First-principles data

[r2SCAN+rVV10] substrate-free HfO₂ film with a thickness of 6 cation layers, cut parallel to the (001) plane of the polar Pca21 crystal, polar axis along c, 1×2 supercell (52 Å²) with 2 OH⁻ adsorbed on the positive surface and 2 H⁺ on the negative surface, 2 La substituting for Hf and 1 oxygen vacancy, dopants in the outermost cation layer of the negative polar surface (remark: this method missed its lab check; includes a lasting rearrangement of the host; the doped film is only metastable with the dopants in the middle): La segregation energy with respect to the middle of the slab (negative values favour segregation) = -1.071 eV per La
[one-shot HSE06 on r2SCAN+rVV10 orbitals and geometries] freestanding (1̄11)-oriented monoclinic Hf₀.₅Zr₀.₅O₂ (P21/c) thin film with a thickness of 6 cation layers, Hf and Zr in alternate planes, bare, doped with 2 La for Hf and 1 O vacancy per 44 Å² cell, dopants in the second cation layer (remark: the same calculation in r2SCAN+rVV10 missed its lab check; includes a move of the O vacancy to the surface): La segregation energy with respect to the middle of the slab (negative values favour segregation) = -0.365 eV per La
[PBEsol on r2SCAN+rVV10 geometries] a free-standing (-111) film of 6 cation layers cut from monoclinic (P21/c) ZrO2, bare, doped with 1 La for Zr and 1 interstitial H per 44 Å² cell, dopants in the second cation layer (remark: the same calculation in r2SCAN+rVV10 missed its lab check): La segregation energy with respect to the middle of the slab (negative values favour segregation) = -0.080 eV per La